Computed values

VCu3Te3Se [R3m, rhombohedral] / DFT-r2SCAN / Te 5p electron count per atom (filled states) 4.5 / centre of gravity of the occupied Te 5p states with respect to the top of the valence band -3.13 eV / Se 4p electron count per atom (filled states) 4.6 / centre of gravity of the occupied Se 4p states with respect to the top of the valence band -3.80 eV